First-principles data

Crystal; Symmetry; Theory; Remark; Result
half-Heusler TaCoSb; -; BLYP; doubtful; density of states within about 0.4 eV of the Fermi level 1.045 states/eV per atom
Cd1 Mg2 O12 Sn4 Zn1; Pm; PBE; -; mean electron effective mass 0.21 electron masses